HISS run on near-interface As vacancy in HfO2/GaAs(110), 7.1 Å into the GaAs from interface 1, the upper (110) face of GaAs against HfO2, at a site bonded to 4 Ga (remark: one site in one model; shallow levels aren't counted; the defect moves or rebonds away from this site) finished: most stable defect charge state with the Fermi energy at the valence-band maximum of GaAs = 3 e, thermodynamically stable charge state at EF = E_CBM in GaAs = -3 e
detailed balance with unit sticking on rev-vdW-DF2 run on N(CH3)3/D0_23-ZrAl3(110) (Al-terminated) (remark: this method missed its lab check on binding energies) finished: log10(kd/s⁻¹) for desorption at 200 °C = 5.4, log10(kd/s⁻¹) for desorption at 300 °C = 7.3, log10(kd/s⁻¹) for desorption at 400 °C = 8.6
r2SCAN with semicore states run on amorphous In-Ga-O with In:Ga = 2:1, Ga atom (bonded to 4 O at 1.83 to 1.86 Å), defect-free, quenched sample 7 (remark: such values missed their lab check; a learned potential made the glass) finished: ⁷¹Ga quadrupolar coupling constant C_Q = -22.2 MHz
LAK on r2SCAN geometries run on InGaZnO4 in the amorphous phase, O atom (bonded to 2 Ga and 1 Zn; 2.58 Å from the defect) at an O vacancy (charge +2; the missing O was bonded to 1 In, 1 Ga and 2 Zn; nearest metals Zn at 2.2 Å, Zn at 2.4 Å, Ga at 2.5 Å, In at 2.6 Å and Ga at 3.5 Å) (remark: such values missed their lab check; a learned potential made the glass) finished: nuclear quadrupole coupling constant C_Q of ¹⁷O = 3.64 MHz
optB86b-vdW run on a bilayer of PtSSe (Se-Pt-S from the bottom) on GaS in AbbA BaC stacking, sites lettered from the bottom, anions in capitals, strained to a common lattice (remark: not checked against measurements) finished: potential step (top vacuum minus bottom vacuum) = -783.4 mV, interlayer shear mode (SM) frequency for rigid layers = 14.5 cm^-1, layer-breathing mode (LBM) frequency for rigid layers = 28.8 cm^-1
GGA-PBEsol run on W in Im-3m, kink in the step along [-111] on the (211) surface, unreconstructed, from the vicinal (15 7 10) surface with kinks 8.2 Å apart and terraces 11.7 Å wide, for the W atom with 9 neighbours within 3.28 Å finished: atomic shift from the bulk-truncated position perpendicular to the vicinal plane (positive toward the vacuum) = -0.12 Å, average relative bond-length change Δd/d_bulk = -1.9 %, centre of the occupied d band (εd − EF) = -2.37 eV
LAK on r2SCAN geometries run on amorphous InGaZnO_x (In/Ga/Zn molar ratio 5/1/3), O atom (bonded to 4 In; 3.62 Å from the defect) at an O vacancy holding one H (charge +1; as H on metal; the missing O was bonded to 2 In and 2 Zn; nearest metals In at 1.9 Å, Zn at 2.0 Å, Zn at 2.4 Å, In at 2.6 Å and Ga at 3.5 Å) (remark: such values missed their lab check; a learned potential made the glass) finished: nuclear quadrupole coupling constant C_Q of ¹⁷O = 3.26 MHz
HSE06 on r2SCAN geometries run on amorphous In-Zn-O with In:Zn = 1:2, O atom (bonded to 1 In and 3 Zn; 3.43 Å from the defect) at interstitial H (charge -1; as a hydroxyl; nearest metals Zn at 2.5 Å, Zn at 2.7 Å, In at 2.8 Å, Zn at 2.8 Å and In at 3.1 Å) (remark: such values missed their lab check; a learned potential made the glass; it may ionize in a larger cell; metals trap two of the electrons, and in HSE06 such forms are almost never as stable as charge +1; includes a lasting rearrangement of the glass) finished: nuclear quadrupole coupling constant C_Q of ¹⁷O = -1.31 MHz
ωB97X-D3(BJ) run on the product complex of the gas-phase protolysis Rh(Me-amd)(CO)2 + PH3 → Rh(PH2)(CO)2 + HMe-amd, singlet; HMe-amd: N,N'-dimethylacetamidine, Me-amd: N,N'-dimethylacetamidinate finished: distance between the H and N atoms that become bonded in the reaction = 1.01 Å, MBO(H–N) for the bond formed during the reaction = 0.94
r2SCAN+rVV10 run on (0001) facet of hexagonal wurtzite ZnO hydroxylated to 5.6 bridging OH sites per nm², band of the Hf-Cl stretch of Cl bonded to Hf (one mode per cell) at the reacting site after the step O-H* + HfCl4 → O-HfCl3* + HCl, 1.1 nm² cell (remark: such values missed their lab check in r2SCAN+rVV10; the slab has an unscreened polarization field; the product may have lower forms) finished: wave number (harmonic) = 373 cm^-1, harmonic wavenumber with deuterium substituted for hydrogen = 373 cm^-1
PBEsol ΔSCF on HSE06 geometries run on non-crystalline Al2O3 layer over a non-crystalline InGa3Zn2O8 underlayer, In atom (bonded to 6 O at 2.07 to 2.43 Å; bonded to the added O; 5.6 Å into the amorphous InGa3Zn2O8 from the other interface) at interstitial O (charge 0; 6.4 Å into the amorphous InGa3Zn2O8 from the interface) in a stack (remark: atoms' shifts narrowly missed their lab check; one small model of the interface; includes a wider rearrangement of the stack; atoms move off their sites) finished: XPS binding-energy shift of In 3d from the same atom's defect-free value = 0.09 eV, In 3d ΔBE, initial-state part (with defect minus without, same atom) = 0.10 eV, final-state relaxation contribution to the In 3d BE shift vs. the same atom with no defect = -0.01 eV
r2SCAN meta-GGA run on amorphous InGaZnO_x (In/Ga/Zn molar ratio 3/1/1), metal atom (of those within 4 Å) whose 1s level changes most at interstitial H (charge +1) (remark: such values missed their lab check; a learned potential made the glass) finished: magnitude of the ⁷¹Ga quadrupole coupling constant C_Q, averaged over 4 sites where the metal is Ga = 20.8 MHz, minimum absolute ⁷¹Ga quadrupolar coupling constant C_Q among 4 sites where that atom is Ga = 16.1 MHz, max abs(C_Q) of ⁷¹Ga for 4 sites with Ga as that atom = 26.6 MHz, 1σ spread of the ⁷¹Ga NQCC (C_Q, absolute value) across 4 Ga-occupied sites = 4.4 MHz
LAK ΔSCF on r2SCAN geometries run on amorphous Ga-Zn-O with Ga:Zn = 5:1, Ga atom (neighbours O at 1.82, 1.82, 1.82 and 1.91 Å; nearest metal Ga at 3.02 Å), defect-free, quenched sample 4 (remark: not checked against measurements; a learned potential made the glass) finished: Ga 2p BE shift vs. mean Ga BE of the defect-free film = 0.08 eV
r2SCAN meta-GGA run on O-vacancy defect near the HfO2(100) (orthorhombic)/SiO2 (amorphous) interface, 0.6 Å into the amorphous SiO2 from interface 1, at a site bonded to 1 Hf + 1 Si, Fermi level at the VBM of orthorhombic HfO2, against O2 molecules (remark: one site in one model; not checked against measurements) finished: formation energy (q = +2) = -0.01 eV, formation energy (q = +1) = 3.27 eV, formation energy (q = 0) = 5.32 eV, formation energy (q = -1) = 10.11 eV
LAK on r2SCAN geometries run on amorphous In-Ga-O with In:Ga = 1:5, O atom (bonded to 3 Ga; 3.62 Å from the defect) at interstitial H (charge -1; as a hydroxyl; nearest metals Ga at 2.4 Å, Ga at 2.7 Å, In at 2.7 Å, Ga at 2.8 Å and In at 3.2 Å) (remark: such values missed their lab check; a learned potential made the glass; it may ionize in a larger cell; metals trap two of the electrons, and in HSE06 such forms are almost never as stable as charge +1) finished: nuclear quadrupole coupling constant C_Q of ¹⁷O = 4.89 MHz
transition-state theory on r2SCAN+rVV10 run on GeS2 glass, reaction Ge-S + HBr → Ge-Br + H-S of one molecule with one Ge-S bond, at one 2.27 Å bond picked as typical, with the attacked Ge bonded to 4 S, and the leaving S to 2 Ge at an angle of 82° to the bond (remark: not checked against measurements; a learned potential made the glass; may be several orders of magnitude too high; rough, as the saddle's unstable mode wasn't resolved; no tunnelling or back reaction) finished: log₁₀ of the elementary-step rate constant in s⁻¹ once the molecule has reached the bond, at 25 °C = -6.4, common logarithm of the rate per bond in s⁻¹ at sorption equilibrium with 1 bar of gas at 25 °C = -8.4
r2SCAN+rVV10//rev-vdW-DF2 run on elementary step Al(CH3)2Cl* → Al(CH3)Cl* + CH3* over Al/Cu-terminated η2-CuAl(001) with lattice axes ordered b < c < a (remark: the same calculation in rev-vdW-DF2 missed its lab check) finished: forward barrier Ea,fwd, referenced to the adsorbed reactant = 0.65 eV, transition-state energy relative to the gas-phase reactant = -1.18 eV
HSE06 on r2SCAN+rVV10 geometries run on Sn-alloyed polar Pca2₁ Hf0.5Zr0.5O2 with Sn on 6.25% of cation sites, (111) film at -2% biaxial strain, one quasi-random Hf15Zr15Sn2O64 cell (remark: not checked against measurements) finished: calculated energy band gap (counting any defect levels) = 5.5 eV
r2SCAN+rVV10 run on dicobalt hexacarbonyl tert-butylacetylene adsorbed on bare rutile TiO2(110), coverage 0.65 per nm², intact (remark: not checked against measurements; depends on the slab's thickness) finished: adsorption energy (negative if bound) = -1.30 eV
HISS run on F-decorated V_N near the interface between Al2O3 and Al0.25Ga0.75N(0001), 4.0 Å into the Al0.25Ga0.75N from interface 1, the Ga face, (0001), of Al0.25Ga0.75N against Al2O3 (remark: one site in one model; shallow levels aren't counted) finished: most stable defect charge state with the Fermi energy at the valence-band maximum of Al0.25Ga0.75N = 2 e, thermodynamically stable charge state at EF = E_CBM in Al0.25Ga0.75N = 0.00 e
r2SCAN meta-GGA run on Se-substituted GaP (F-43m, 3.12% Se occupancy on the P site, 7.7×10²⁰ cm⁻³), periodic array of neutral dopants, at the undoped r2SCAN lattice, no spin-orbit coupling (remark: the same calculation in HSE06 missed its lab check; the sampled k-points may miss some valleys) finished: Drude effective mass of the pure host with as many conduction electrons on a homogeneous positive background = 0.419 m_0, unscreened plasma energy ħω_p of the undoped host at the same electron density in jellium = 1.59 eV
r2SCAN meta-GGA run on amorphous In-Ga-O with In:Ga = 1:2, O atom (bonded to 2 In and 1 Ga; 2.97 Å from the defect) at interstitial H (charge -1; as H on metal; nearest metals Ga at 1.7 Å, In at 2.1 Å, Ga at 2.5 Å, Ga at 3.1 Å and Ga at 3.4 Å) (remark: not checked against measurements; a learned potential made the glass; usually not the lowest form at this charge; without the cell's charged background, about 0.2 eV higher per unit of positive charge; with the core hole its sign may differ) finished: initial-state O 1s core-level binding energy shift relative to the O average in the defect-free film = 0.15 eV, ΔEB(O 1s, initial state) with respect to the same site in the defect-free cell = 0.11 eV
RPBE + transition-state theory with a kT/h prefactor run on O vacancy near the SiO2/strained-Si0.75Ge0.25(001) interface, strain set by Si, 5.7 Å into the amorphous SiO2 from interface 1, total charge 0, reaction: Si-Si + HCl → Si-Cl + H-Si (remark: one path at one site in one model; an end point may not be fully relaxed; may include a change elsewhere in the stack; more than one step, with one saddle converged; not checked against measurements) finished: log10(k_rev/s⁻¹) with zero-point energy correction at 125 °C = -15.4, log10(k_rev/s⁻¹) with zero-point energy correction at 400 °C = -3.6
r2SCAN meta-GGA run on interfacial diffusion of H at the Cu(111)/TaN(0001) coincidence interface with Ta-terminated WC-type TaN, matched at 4:3 surface cells, rotated by 30°, TaN strained by -0.6% and -0.6% (remark: this method missed its lab check; an idealized interface) finished: interstitial H migration energy along [-101] = 0.48 eV, interstitial H migration energy along [1-21] = 0.48 eV
HSE06 hybrid DFT run on bixbyite Y2O3, defect pair of a fluorine-on-oxygen substitution and a hafnium-on-yttrium substitution, charge -2, spin 1, on the Y site with 6 O at a mean 2.28 Å, about C1 symmetry, nucleus: Y with 6 O at 2.23 to 2.39 Å, 3.8 Å from the atom with the most spin finished: net spin within the atom's Voronoi cell = 0.140 electrons, site-projected net spin of s character (PAW sphere) = 0.006 electrons, net p-electron spin within the atom's projector augmented-wave sphere = 0.022 electrons, atomic d spin population ρd (PAW sphere) = 0.065 electrons, f-orbital spin population in the atom's PAW sphere = 0.004 electrons
dielectric-dependent r2SCAN hybrid on r2SCAN geometries run on Si in Fd-3m, Co on Si's site at the perfect 60° dislocation, Burgers vector 1/2⟨110⟩, line along ⟨110⟩, glide plane (111), core structure: glide set, with a 5/7 ring and its core atoms paired along the line, one defect per 15.4 Å of line (remark: the same calculation in r2SCAN missed its lab check) finished: segregation energy from the bulk (charge state -1) to the dislocation core (charge state 0), Fermi level at mid-gap, sign chosen so that positive means attraction = 1.70 eV
r2SCAN+rVV10 run on ferroelectric orthorhombic (Pca2_1) Hf0.5Zr0.5O2(001) sandwiched between RuAl(110) electrodes under short-circuit conditions, 8 cation planes thick, ordered alloy, CsCl-type RuAl strained to fit the film, abrupt single-domain model, polarization counted from cubic fluorite, with 1/2 O removed and 1/2 N added for each outermost cation at its top interface, polarized away from the top interface, at the interface that the polarization points toward (remark: not checked against measurements; the film reconstructed here) finished: areal density of contacts between zirconium in the film and ruthenium in the electrode = 8.8 per nm², shortest contact distance between film Zr and electrode Ru atoms = 2.51 Å, average Zr–Ru contact length (Zr in the film, Ru in the electrode) = 3.15 Å, areal density of contacts between hafnium in the film and ruthenium in the electrode = 7.6 per nm², shortest contact distance between film Hf and electrode Ru atoms = 2.58 Å, average Hf–Ru contact length (Hf in the film, Ru in the electrode) = 3.11 Å
PBEsol + non-self-consistent spin-orbit coupling on rescaled r2SCAN geometries run on cubic OsSi in Pm-3m, isolated [100] wire in vacuum, 0.57 nm in diameter,, 6 atoms per repeat, as Os3Si3, 300 K, current along the wire (remark: not checked against measurements; functionals differ widely on its moments; its moments gain little, and may vanish with more k-points; run without spin, though it may be magnetic) finished: Sharvin conductance = 2.90 G₀, specific ballistic conductance Gb/A = 0.867 ×10¹⁵ S/m², Sharvin conductance per unit area relative to the bulk value = 2.44, bulk-normalized conductivity (CRTA, same τ as bulk) = 1.12
DD-PBE0 on r2SCAN geometries run on interstitially incorporated Mo in amorphous Sc2O3, charge +3, Fermi level at mid-gap, mean over cells' lowest sites (remark: not checked against measurements; a learned potential made the glass) finished: solution energy (atomic Mo reference) = -6.13 eV
PBEsol at r2SCAN's lattice run on zinc-blende GaAs in F-43m, As on Ga's site next to B on Ga's site, charge +1, Cs symmetry finished: average B–As bond length (4 bonds of the defect B, 64-site supercell, single k-point) = 2.151 Å
LDA on rescaled PBEsol geometries run on Rh in Fm-3m, (5 5 -1) surface, unreconstructed, vicinal to (110) (remark: not checked against measurements) finished: surface energy = 3.1 J/m²
r2SCAN meta-GGA run on ZrN in Fm-3m, Y on Zr's site, rich limits set by the pure elements or spontaneous vacancies, ignoring other compounds (remark: not checked against measurements) finished: defect formation energy of dissolved Y, Zr-rich chemical potentials, bulk Y reference = -0.37 eV, defect formation energy of dissolved Y, N-rich chemical potentials, bulk Y reference = -2.59 eV